DFT results

Within r2SCAN meta-GGA, CaAgGa₂ in Cmcm, no. 63 is found to have a unscreened plasma energy of free electrons of 4.68 eV, a least unscreened plasma energy over polarisations of 4.48 eV, a lowest plasmon of 12.40 eV, a plasmonic quality −ε1/ε2 at 633 nm of 0.31, a sunlight absorbed by an opaque piece of 38 % and a daylight through a 10 nm film of 24 %.

Within r2SCAN+rVV10, Ti₃SbS₈ in R3̄m, no. 166 is found to have a unscreened plasma energy of free electrons of 1.59 eV, a least unscreened plasma energy over polarisations of 0.21 eV, a lowest plasmon of 8.10 eV, an interband onset of 0.60 eV, a sunlight absorbed by an opaque piece of 64 % and a daylight through a 10 nm film of 48 %.

Ba₂AuZn₆Al in C2/m, no. 12 was studied in r2SCAN meta-GGA, where its unscreened plasma energy of free electrons equals 3.13 eV, its least unscreened plasma energy over polarisations equals 2.61 eV, its lowest plasmon equals 10.34 eV, its plasmonic quality −ε1/ε2 at 633 nm equals 0.50, its sunlight absorbed by an opaque piece equals 37 % and its daylight through a 10 nm film equals 27 %.

Within r2SCAN+rVV10, AgBiAuSe3 in P21/m is found to have a unscreened plasma energy of free electrons of 3.14 eV, a least unscreened plasma energy over polarisations of 2.29 eV, a lowest plasmon of 15.36 eV, a sunlight absorbed by an opaque piece of 57 %, a daylight through a 10 nm film of 30 % and a width of hyperbolic range of 0.00 eV.

MgNiIn4 in I4/mcm was studied in r2SCAN meta-GGA, where its unscreened plasma energy of free electrons equals 5.10 eV, its least unscreened plasma energy over polarisations equals 4.35 eV, its lowest plasmon equals 12.09 eV, its plasmonic quality −ε1/ε2 at 633 nm equals 0.35, its sunlight absorbed by an opaque piece equals 28 % and its daylight through a 10 nm film equals 12 %.

Sc₄TiPd₅ in P4/mmm, no. 123 was studied in r2SCAN meta-GGA, where its unscreened plasma energy of free electrons equals 5.41 eV, its least unscreened plasma energy over polarisations equals 4.05 eV, its lowest plasmon equals 10.80 eV, its plasmonic quality −ε1/ε2 at 633 nm equals 0.89, its sunlight absorbed by an opaque piece equals 37 % and its daylight through a 10 nm film equals 57 %.

BaIn₂Ge₂ in I4/mmm, no. 139 was studied in r2SCAN meta-GGA, where its unscreened plasma energy of free electrons equals 6.06 eV, its least unscreened plasma energy over polarisations equals 2.23 eV, its lowest plasmon equals 11.20 eV, its sunlight absorbed by an opaque piece equals 39 %, its daylight through a 10 nm film equals 24 % and its width of hyperbolic range equals 0.87 eV.

Sr3Cu4Al4 in I-43m was studied in r2SCAN meta-GGA, where its unscreened plasma energy of free electrons equals 2.58 eV, its lowest plasmon equals 11.18 eV, its plasmonic quality −ε1/ε2 at 633 nm equals 0.29, its sunlight absorbed by an opaque piece equals 40 %, its daylight through a 10 nm film equals 26 % and its mean interband ε2 from 800 to 2500 nm equals 38.

Cs2CuAmBr6 in Fm-3m was studied in r2SCAN+rVV10, where its unscreened plasma energy of free electrons equals 1.07 eV, its lowest plasmon equals 0.93 eV, its width of clear window above plasmon equals 2.53 eV, its sunlight absorbed by an opaque piece equals 89 %, its daylight through a 10 nm film equals 96 % and its mean interband ε2 from 800 to 2500 nm equals 1.6.

Tc₂N in P6₃/mmc, no. 194 was studied in r2SCAN meta-GGA, where its unscreened plasma energy of free electrons equals 5.35 eV, its lowest plasmon equals 12.25 eV, its sunlight absorbed by an opaque piece equals 41 %, its daylight through a 10 nm film equals 14 %, its width of hyperbolic range equals 0.00 eV and its mean interband ε2 from 800 to 2500 nm equals 33.

Within r2SCAN meta-GGA, Nb₂Ni₃Si in P6₃/mmc, no. 194 is found to have a unscreened plasma energy of free electrons of 3.19 eV, a least unscreened plasma energy over polarisations of 2.80 eV, a lowest plasmon of 20.96 eV, a plasmonic quality −ε1/ε2 at 633 nm of 0.02, a sunlight absorbed by an opaque piece of 39 % and a daylight through a 10 nm film of 18 %.

Within r2SCAN meta-GGA, Zr2InN in P63/mmc is found to have a unscreened plasma energy of free electrons of 3.73 eV, a least unscreened plasma energy over polarisations of 3.61 eV, a lowest plasmon of 14.53 eV, a sunlight absorbed by an opaque piece of 45 %, a daylight through a 10 nm film of 19 % and a width of hyperbolic range of 0.00 eV.

Within r2SCAN+U, NiRhO₄ in Cmmm, no. 65 is found to have a unscreened plasma energy of free electrons of 3.02 eV, a least unscreened plasma energy over polarisations of 2.07 eV, a lowest plasmon of 9.85 eV, a plasmonic quality −ε1/ε2 at 633 nm of 0.42, a sunlight absorbed by an opaque piece of 53 % and a daylight through a 10 nm film of 52 %.

Ti6CN2 in P42/mnm was studied in r2SCAN meta-GGA, where its unscreened plasma energy of free electrons equals 3.38 eV, its least unscreened plasma energy over polarisations equals 3.04 eV, its lowest plasmon equals 13.45 eV, its sunlight absorbed by an opaque piece equals 49 %, its daylight through a 10 nm film equals 26 % and its width of hyperbolic range equals 0.00 eV.

Within r2SCAN meta-GGA, Ca3ScAl8 in P3m1 is found to have a unscreened plasma energy of free electrons of 4.18 eV, a least unscreened plasma energy over polarisations of 4.08 eV, a lowest plasmon of 13.59 eV, a plasmonic quality −ε1/ε2 at 633 nm of 0.04, a sunlight absorbed by an opaque piece of 35 % and a daylight through a 10 nm film of 20 %.

La₂Pt₄GaSi₃ in P4̄m2, no. 115 was studied in r2SCAN meta-GGA, where its unscreened plasma energy of free electrons equals 4.31 eV, its least unscreened plasma energy over polarisations equals 1.94 eV, its lowest plasmon equals 15.62 eV, its plasmonic quality −ε1/ε2 at 633 nm equals 0.28, its sunlight absorbed by an opaque piece equals 42 % and its daylight through a 10 nm film equals 38 %.

HfPt3Al in C2/m was studied in r2SCAN meta-GGA, where its unscreened plasma energy of free electrons equals 3.85 eV, its least unscreened plasma energy over polarisations equals 3.08 eV, its lowest plasmon equals 14.77 eV, its sunlight absorbed by an opaque piece equals 46 %, its daylight through a 10 nm film equals 25 % and its width of hyperbolic range equals 0.00 eV.

Within r2SCAN meta-GGA, Sc₂PdGe₂ in P4/mbm, no. 127 is found to have a unscreened plasma energy of free electrons of 2.91 eV, a least unscreened plasma energy over polarisations of 2.77 eV, a lowest plasmon of 15.58 eV, a sunlight absorbed by an opaque piece of 50 %, a daylight through a 10 nm film of 25 % and a width of hyperbolic range of 0.00 eV.

Within r2SCAN meta-GGA, Hf3GeN in Cmcm is found to have a unscreened plasma energy of free electrons of 3.45 eV, a least unscreened plasma energy over polarisations of 2.51 eV, a lowest plasmon of 19.62 eV, a sunlight absorbed by an opaque piece of 47 %, a daylight through a 10 nm film of 29 % and a width of hyperbolic range of 0.00 eV.

Ti₂Ta₂C₃ in C2/m, no. 12 was studied in r2SCAN meta-GGA, where its unscreened plasma energy of free electrons equals 3.44 eV, its least unscreened plasma energy over polarisations equals 2.91 eV, its lowest plasmon equals 22.86 eV, its sunlight absorbed by an opaque piece equals 46 %, its daylight through a 10 nm film equals 24 % and its width of hyperbolic range equals 0.00 eV.

BaAu₂Si₂ in I4/mmm, no. 139 was studied in r2SCAN meta-GGA, where its unscreened plasma energy of free electrons equals 5.56 eV, its least unscreened plasma energy over polarisations equals 5.29 eV, its lowest plasmon equals 12.82 eV, its sunlight absorbed by an opaque piece equals 43 %, its daylight through a 10 nm film equals 29 % and its width of hyperbolic range equals 0.00 eV.

MgPt₅Ge in P4/mmm, no. 123 was studied in r2SCAN meta-GGA, where its unscreened plasma energy of free electrons equals 5.23 eV, its least unscreened plasma energy over polarisations equals 5.00 eV, its plasmonic quality −ε1/ε2 at 633 nm equals 0.11, its sunlight absorbed by an opaque piece equals 36 %, its daylight through a 10 nm film equals 15 % and its mean interband ε2 from 800 to 2500 nm equals 34.

AgAuZnGa in F4̄3m, no. 216 was studied in r2SCAN meta-GGA, where its unscreened plasma energy of free electrons equals 7.66 eV, its lowest plasmon equals 11.62 eV, its plasmonic quality −ε1/ε2 at 633 nm equals 0.67, its sunlight absorbed by an opaque piece equals 25 %, its daylight through a 10 nm film equals 16 % and its mean interband ε2 from 800 to 2500 nm equals 37.

Within r2SCAN meta-GGA, Ba₂Au₃ZnSn₄ in P4̄m2, no. 115 is found to have a unscreened plasma energy of free electrons of 4.75 eV, a least unscreened plasma energy over polarisations of 3.21 eV, a lowest plasmon of 11.15 eV, a plasmonic quality −ε1/ε2 at 633 nm of 0.13, a sunlight absorbed by an opaque piece of 41 % and a daylight through a 10 nm film of 30 %.

Pt₂AlSn in P2₁/m, no. 11 was studied in r2SCAN meta-GGA, where its unscreened plasma energy of free electrons equals 6.41 eV, its least unscreened plasma energy over polarisations equals 4.98 eV, its lowest plasmon equals 17.46 eV, its plasmonic quality −ε1/ε2 at 633 nm equals 0.50, its sunlight absorbed by an opaque piece equals 36 % and its daylight through a 10 nm film equals 37 %.

Within r2SCAN meta-GGA, SrAuZn₂Sn in I4mm, no. 107 is found to have a unscreened plasma energy of free electrons of 5.36 eV, a least unscreened plasma energy over polarisations of 4.99 eV, a lowest plasmon of 11.15 eV, a sunlight absorbed by an opaque piece of 41 %, a daylight through a 10 nm film of 19 % and a width of hyperbolic range of 0.00 eV.

Ti4InAlN2 in P-6m2 was studied in r2SCAN meta-GGA, where its unscreened plasma energy of free electrons equals 3.46 eV, its least unscreened plasma energy over polarisations equals 2.79 eV, its lowest plasmon equals 14.78 eV, its sunlight absorbed by an opaque piece equals 47 %, its daylight through a 10 nm film equals 21 % and its width of hyperbolic range equals 0.00 eV.

Ti₅P₃O in P6₃/mcm, no. 193 was studied in r2SCAN meta-GGA, where its unscreened plasma energy of free electrons equals 2.75 eV, its least unscreened plasma energy over polarisations equals 2.31 eV, its lowest plasmon equals 19.25 eV, its plasmonic quality −ε1/ε2 at 633 nm equals 0.41, its sunlight absorbed by an opaque piece equals 40 % and its daylight through a 10 nm film equals 28 %.

La₃Pt₄In₂Ge₂ in P3̄m1, no. 164 was studied in r2SCAN meta-GGA, where its unscreened plasma energy of free electrons equals 3.28 eV, its least unscreened plasma energy over polarisations equals 1.15 eV, its lowest plasmon equals 13.27 eV, its plasmonic quality −ε1/ε2 at 633 nm equals 0.31, its sunlight absorbed by an opaque piece equals 42 % and its daylight through a 10 nm film equals 35 %.

Pd₃Pt₄In in C2/m, no. 12 was studied in r2SCAN meta-GGA, where its unscreened plasma energy of free electrons equals 4.58 eV, its least unscreened plasma energy over polarisations equals 4.12 eV, its lowest plasmon equals 23.77 eV, its plasmonic quality −ε1/ε2 at 633 nm equals 0.79, its sunlight absorbed by an opaque piece equals 27 % and its daylight through a 10 nm film equals 23 %.

Ba₃Cu₂Si₄ in C2/m, no. 12 was studied in r2SCAN meta-GGA, where its unscreened plasma energy of free electrons equals 2.78 eV, its least unscreened plasma energy over polarisations equals 1.60 eV, its lowest plasmon equals 11.12 eV, its sunlight absorbed by an opaque piece equals 58 %, its daylight through a 10 nm film equals 46 % and its width of hyperbolic range equals 0.00 eV.

Within r2SCAN meta-GGA, La₃CoAl in C2/m, no. 12 is found to have a unscreened plasma energy of free electrons of 2.23 eV, a least unscreened plasma energy over polarisations of 1.89 eV, a lowest plasmon of 11.80 eV, a plasmonic quality −ε1/ε2 at 633 nm of 0.07, a sunlight absorbed by an opaque piece of 40 % and a daylight through a 10 nm film of 20 %.